{"formula": "a free-standing (101) film of 6 cation layers cut from tetragonal (P42/nmc) Hf0.5Zr0.5O2", "case": "indexed on a 3.6 × 3.6 × 5.2 Å cell, Hf and Zr in alternate planes, bare, doped with 2 Y for Hf and 1 O vacancy per 45 Å² cell, dopants in the outermost cation layer", "xc": "one-shot HSE06 on r2SCAN+rVV10 orbitals and geometries", "remark": "the same calculation in r2SCAN+rVV10 missed its lab check; the doped film is only metastable; the doped film is only metastable with the dopants in the middle", "yttrium segregation energy with respect to the slab center (negative values favor segregation) [eV per Y]": -0.640}
{"formula": "clean TiN(100)", "case": "benzenethiol adsorbed, cell footprint 1.16 nm²", "xc": "rev-vdW-DF2//r2SCAN+rVV10", "remark": "not checked against measurements", "adsorption energy of the intact molecule, negative when bound [eV]": -1.03}
{"formula": "gas-phase reaction SiH2Br2 + NH3 → SiHBr2(NH2) + H2", "xc": "ωB97M(2)//PBE0-D3(BJ)", "molar enthalpy of reaction, Δ_rH_m, at 298 K [kJ/mol]": -55.9}
{"formula": "gaseous NbI5⁺", "case": "doublet, rearranged, cation of: niobium pentaiodide", "xc": "ωB97X-D3(BJ)", "Nb Hirshfeld charge [e]": 0.45, "least positive Hirshfeld partial charge among the iodine atoms [e]": 0.05, "most positive Hirshfeld charge on a single I atom [e]": 0.16, "Hirshfeld spin population ρ_spin(Nb)": 0.03, "lowest Hirshfeld atomic spin density among the I atoms": 0.00, "maximum Hirshfeld spin population on a single I atom": 0.52}
{"formula": "gas-phase dissociation SiMe3(NiPr2) → SiMe2(NiPr2) + CH3", "xc": "PBE0-D3(BJ)//ωB97X-D3(BJ)", "remark": "not checked against measurements", "bond cleavage energy at 0 K [eV]": 3.69}
{"formula": "Ce-substituted Pca2₁ HfO2, 25% of cation sites", "case": "unstressed, one Hf24Ce8O64 SQS, uniform polarization inversion, SA-type oxygen displacement across the cation planes, Pbcm structure on the path", "xc": "HSE06 on r2SCAN+rVV10 geometries", "theoretical band gap (at the transition state) [eV]": 3.50}
{"formula": "amorphous InGaZnO4", "case": "O atom (bonded to 1 Ga and 2 Zn; 2.96 Å from the defect) at an O vacancy holding one H (charge -1; as H on metal; the missing O was bonded to 3 In and 1 Zn; nearest metals Zn at 1.6 Å, In at 1.9 Å, In at 2.4 Å, In at 2.4 Å and Ga at 3.5 Å)", "xc": "LAK on r2SCAN geometries", "remark": "such values missed their lab check; a learned potential made the glass; metals trap two of the electrons, and in HSE06 such forms are almost never as stable as charge +1", "¹⁷O NMR quadrupolar coupling parameter C_Q [MHz]": 4.95}
{"formula": "clean Cu(111)", "case": "Cl atom (bonded to 3 Cu of the surface; one of 3 alike) of reacted SnCl4 (split into Cl2Sn (on Cu) and 2 × Cl (on Cu)), surface coverage 1.14 nm⁻²", "xc": "PBEsol ΔSCF on r2SCAN+rVV10 geometries", "remark": "its lab check passed, but had no case like this; other products may be lower", "Fermi-referenced Cl 2p3/2 XPS binding energy calibrated to a single measured peak [eV]": 198.38}
{"formula": "the reaction Al(C2H5)* + H* → Al* + C2H6* on Al/Ni-terminated NiAl(110)", "xc": "harmonic transition-state theory on rev-vdW-DF2", "remark": "this method missed its lab check on barriers", "log10 of the forward rate constant in site⁻¹ s⁻¹ at 200 °C and unit coverages": -5.0, "log10 of the forward rate constant in site⁻¹ s⁻¹ at 300 °C and unit coverages": -1.9, "log10 of the forward rate constant in site⁻¹ s⁻¹ at 400 °C and unit coverages": 0.3, "log10 of the reverse rate constant in s⁻¹ at 300 °C, per site at unit coverages": 2.7}
{"formula": "amorphous In-Ga oxide (In:Ga = 3:1)", "case": "In atom (neighbours O at 2.11, 2.13, 2.16, 2.23 and 2.26 Å; nearest metal In at 3.24 Å; 2.22 Å from the defect) with the most spin in its sphere at an O vacancy (charge +1; the missing O was bonded to 4 In; nearest metals In at 2.2 Å, In at 2.3 Å, In at 2.3 Å, In at 2.4 Å and In at 3.6 Å)", "xc": "HSE06 on r2SCAN geometries", "remark": "a learned potential made the glass; it may ionize in a larger cell; this form is never the stable one in HSE06", "local s spin magnetization inside the PAW sphere [electrons]": 0.036, "on-site p spin magnetisation within the PAW radius [electrons]": 0.023, "d spin density integrated over the atom's PAW sphere [electrons]": 0.006}
{"formula": "Si27C18O45H54 model of organosilicate glass (SiCOH) with a methyl-to-silicon ratio of 2:3", "case": "reaction Si-CH3 + H2O → Si-OH + CH4 of one molecule with one Si-CH3 bond, at the saddle point for one representative bond, initial d(Si–C) = 1.84 Å, attacked Si bound to 3 O + 1 C, leaving C to 3 H + 1 Si, initial angles to the bond at C = 110°, 111°, 111°", "xc": "r2SCAN+rVV10", "remark": "the glass is a bond-switching model", "imaginary-mode wavenumber with the rest of the host held rigid [1/cm]": 1147, "Si–C distance (attacked atom to leaving atom) [Å]": 2.16, "internuclear distance r between the attacked silicon and the oxygen of the attacking molecule [Å]": 1.80, "distance between the attacking molecule's oxygen and the transferring hydrogen [Å]": 1.13, "interatomic distance between the departing C and the migrating H [Å]": 1.47}
{"formula": "otherwise clean Si(001)-2×1", "case": "reaction GeH2* → Ge* + H2(g) (elimination from an adsorbed fragment; the group's H leaves with one of its own H atoms) bridging neighbouring atoms of two dimers in one row (Si and Si), 2.36 nm² cell", "xc": "rev-vdW-DF2//r2SCAN+rVV10", "remark": "not checked against measurements; a state with two lone dangling bonds may have a lower, spin-polarized form", "forward activation energy [eV]": 1.58, "reverse barrier height with respect to the products in their adsorbed state [eV]": 0.59}
{"formula": "amorphous HfO2 with 6.7 OH per 100 Å² of surface", "case": "reaction ZrCp(NMe2)3 → Zr(C5H5)(NMe2)2* + NMe2* (ZrCp(NMe2)3 = (cyclopentadienyl)tris(dimethylamido)zirconium), at a gas pressure of 10 Pa, in a 1.19 nm² simulation cell", "xc": "transition-state theory on HSE06-D3(BJ)//r2SCAN+rVV10", "remark": "r2SCAN+rVV10 missed its lab check on sticking probabilities; a lower path may exist; includes a rearrangement of the surface; one patch of a glass that a learned potential made; the product can fall back, so it assumes a further step that takes 1 s; the saddle may be that of another motion; with estimated vibrations", "log10 of the site-normalised net rate (s⁻¹) at 150 °C, parallel reactions not considered": -13.5, "log10 of the site-normalised net rate (s⁻¹) at 250 °C, parallel reactions not considered": -13.4, "log10 of the site-normalised net rate (s⁻¹) at 350 °C, parallel reactions not considered": -14.2, "log10 of the site-normalised net rate (s⁻¹) at 450 °C, parallel reactions not considered": -14.8}
{"formula": "O interstitial in amorphous In-Zn-O (In:Zn = 1:2)", "case": "at a site where it rests at charge 0 as a peroxide ion, with O bonded to Zn at 2.05 Å, Zn at 2.05 Å, Zn at 2.09 Å, and O bonded to Zn at 2.04 Å, In at 2.19 Å, Fermi level at the conduction band minimum, against ½O2", "xc": "HISS", "remark": "a learned potential made the glass; not checked against measurements, and a related check on crystals missed; one site in one model", "energy required to form the defect in charge state 0 [eV]": 0.74, "energy required to form the defect in charge state -2 [eV]": -1.22}
{"formula": "CH3CH on Mo/N-terminated β-Mo2N(001)", "xc": "rev-vdW-DF2", "Bader net charge Q_ads [e]": -0.79, "adsorption-induced work function shift Δφ for a surface area of 1.08 nm² per adsorbate [eV]": -0.31, "highest-frequency harmonic mode of the adsorbate [1/cm]": 2963}
{"formula": "ruthenium", "sg": "P63/mmc", "case": "Te solute atom at an Ru lattice site near the I1 SF on (0001)", "xc": "PBEsol on r2SCAN geometries", "remark": "not checked against measurements; the reference site may not be converged", "segregation energy at the site closest to the fault plane (negative = bound) [eV]": -0.546}
{"formula": "β-silicon nitride", "case": "niobium at the silicon position", "xc": "r2SCAN", "remark": "the spin is unsure; this charge state isn't settled", "μ_Nb in the PAW sphere at defect charge state q = 0 [Bohr magnetons]": 0.68, "μ_Nb in the PAW sphere at defect charge state q = -1 [Bohr magnetons]": 1.28, "μ_Nb in the PAW sphere at defect charge state q = -2 [Bohr magnetons]": 0.73, "μ_Nb in the PAW sphere at defect charge state q = -4 [Bohr magnetons]": 0.61}
{"formula": "rhombohedral yttrium oxyfluoride", "sg": "R-3m", "case": "sulfur at the fluorine position", "xc": "r2SCAN with HSE06 band edges", "remark": "such peaks were too low in GaN; this method missed its lab check on levels", "PL band maximum ħω_max for radiative capture of a CBM electron in charge state 0 [eV]": 3.31}
{"formula": "Y5S7", "sg": "C2/m", "case": "r²SCAN geometry, b < c < a setting", "xc": "HSE06 + Boltzmann transport with a constant relaxation time", "remark": "the same calculation in r2SCAN missed its lab check on Hall coefficients for a constant mean free path; a component's sign depends on the scattering that is assumed; so anisotropic that a polycrystal's value can lie far from the mean", "low-field ordinary Hall constant at 295 K, averaged over field directions (positive if hole-like) [×10⁻¹⁰ m³/C]": -12.4}
{"formula": "L1_2-ordered Al3Li(111) with a single C adatom per supercell", "case": "surface cell area 111 Å²", "xc": "LAK + Boltzmann transport", "remark": "the same calculation in r2SCAN missed its lab check on pure metals", "degree of diffuse electron scattering, 1 - p (0 when purely specular)": 0.781, "excess resistivity × film thickness per surface, thick-film limit [μΩ cm nm]": 11.51, "cross section for diffuse scattering per defect [Å²]": 10.7, "defect contribution to resistivity times film thickness, relative to the clean surface and normalized to 1 defect/nm² [μΩ cm nm]": 1.58}
{"formula": "anatase TiO2 with 1 Lu for Ti and 1 Ta for Ti in 8 formula units", "case": "lowest arrangement found, stress-free", "xc": "PBEsol", "remark": "the same calculation in r2SCAN+rVV10 missed its lab check; these methods wrongly put other TiO2 phases below rutile", "energy difference ΔE relative to the rutile structure [meV per formula unit]": -56.2}
{"formula": "amorphous Al2O3 with 7.2 OH per 100 Å² of surface", "case": "1,2-ethanedithiol adsorbed, at a gas pressure of 10 Pa, in a 1.11 nm² simulation cell", "xc": "transition-state theory on optB88-vdW//r2SCAN+rVV10", "remark": "not checked against measurements; one patch of a glass that a learned potential made; the slab has a lower form", "lg θeq for molecular adsorption at 250 °C, with no reactions considered": -4.0}
{"formula": "aqueous cleavage of the Si-Si bond of Si(SiH3)(CH3)(OH)-SiH3 (a cluster model of silicon with carbon) by HF2⁻", "case": "plus 3 explicit H2O, etchant conc. 1 M, proceeding associatively", "xc": "ωB97M-V/SMD//B3LYP-D4", "remark": "this method missed its lab check", "Δ‡G at 25 °C (greatest increase from the reactants or any preceding local minimum) [kJ/mol]": 63.3, "per-bond log10 TST rate (rate in s⁻¹) for 1 M etchant at T = 25 °C": 1.7, "dilute-limit log k at 25 °C (k = second-order Eyring rate constant per bond in M⁻¹ s⁻¹)": 1.7}
{"formula": "N on O's site in a stack of orthorhombic Hf0.5Zr0.5O2 between W(001) electrodes with 6.0 more O per nm²", "case": "electrode termination layer at interface 1, bonded to 1 W and 2 Zr atoms, sheet density 7.5×10¹³/cm²", "xc": "LAK", "remark": "one site in one model; the defect moves or rebonds away from this site; includes another atom's leaving its site; includes a wider rearrangement of the stack; only its sign was checked against measurements", "shift in electron barrier height (positive if the EWF increases) [eV]": -0.14}
{"formula": "gas-phase dissociative electron attachment e⁻ + Ti(NMe2)2(OH) → Ti(NMe2)(OH)⁻ + NMe2", "xc": "PBE0-D3(BJ)//ωB97X-D3(BJ)", "remark": "not checked against measurements", "thermochemical onset at 0 K [eV]": 3.16}
{"formula": "otherwise clean 2×1-reconstructed Ge(001) under an in-plane strain of −1.5%", "case": "reaction BH2* → BH* + H* (decomposition of an adsorbed fragment; the group's H moves to a surface Ge atom that is three or more bonds from its site, and its B atom bonds to a surface Ge atom that is two bonds from its site) at the two atoms of one dimer (Ge-BH2 and Ge-H), cell cross-section 2.48 nm² parallel to the surface", "xc": "r2SCAN+rVV10", "remark": "not checked against measurements; the surface rearranged as it relaxed", "reaction energy for forming the product at the most favorable site found [eV]": 0.37}
{"formula": "4H-SiC(0001), with one H on each top Si atom, after replacing 3.1 H per nm² by F", "case": "reaction H(surface) + 1/2 F2(g) → F(surface) + 1/2 H2(g), simulation cell with a 0.98 nm² cross-section parallel to the surface", "xc": "RPBE//r2SCAN+rVV10", "remark": "r2SCAN+rVV10 missed its lab check on metals; on the hexagonally stacked one of this polytype's two terraces", "mean differential reaction energy over the range from zero to this coverage [eV]": -3.81}
{"formula": "short-circuited NbN(111)/Al0.75Y0.25N(0001)/NbN(111) capacitor with a wurtzite film and Nb-terminated electrodes", "case": "ferroelectric: 8 cation layers, single domain, ordering: zigzag minority-cation chains, electrodes: rock-salt NbN strained to the ferroelectric, interfaces: abrupt", "xc": "PBEsol on r2SCAN+rVV10 geometries", "remark": "the same calculation in HSE06 missed its lab check; the electrode is strained by up to 7.4%; an electrode reconstructed", "n-type SBH (polarization away from the interface) [eV]": 0.64, "electron SBH at the interface on the head side of the polarization vector [eV]": 0.91, "hole injection barrier at the electrode from which the polarization points away [eV]": 2.09, "hole Schottky barrier height with polarization pointing toward the interface [eV]": 1.82}
{"formula": "a bilayer of H-MoSTe (S-Mo-Te from the bottom) on MoSe2 in AbA CaC stacking", "case": "sites lettered from the bottom, anions in capitals, strained to a common lattice", "xc": "optB86b-vdW", "remark": "not checked against measurements", "dipole potential step (upper vacuum relative to lower vacuum) [mV]": 1436.1, "wavenumber of the rigid-layer shear mode [1/cm]": 16.8, "rigid-layer compressional mode frequency [1/cm]": 30.1}
{"formula": "CsCl-type YAg", "case": "after r2SCAN structural relaxation", "xc": "PBEsol", "G/A (ballistic) across (001) [×10¹⁵ S/m²]": 0.532, "G/A (ballistic) across (110) [×10¹⁵ S/m²]": 0.587, "G/A (ballistic) across (111) [×10¹⁵ S/m²]": 0.605}
{"formula": "hexagonal gallium nitride", "case": "lithium at the gallium position complexed with silicon at the gallium position, charge -1, Cs symmetry, local vibrational mode: the 3rd highest of 5 found about its light atoms", "xc": "r2SCAN", "remark": "further local modes may be missing; may lie within the host's longitudinal optical band", "fraction of the mode's kinetic energy on a nearby N atom (smaller contribution of 2 such atoms)": 0.03}
{"formula": "Si–Ge bond cleavage in SiH2F-GeH3 (a cluster model of SiGe) by HF2⁻ in aqueous solution", "case": "plus 3 explicit H2O, etchant conc. 1 M, proceeding associatively", "xc": "PBE0-D3(BJ)/SMD//B3LYP-D4", "remark": "this method missed its lab check; the change with temperature is unreliable; ωB97M-V's barriers for Ge and SiGe are far above those from measured etch rates", "per-bond log10 TST rate (rate in s⁻¹) for 1 M etchant at T = 80 °C": 3.9}